compound  case  functional  remark  formation energy w.r.t. NH3(g) + H2(g) [eV]
NH2/Ir(211) (methylcyclopentadienyl precoverage 1.6 nm⁻²)  simulation cell of 1.82 nm² in the surface plane  r²SCAN+rVV10//rev-vdW-DF2  the same calculation in rev-vdW-DF2 missed its lab check on clean surfaces  -1.24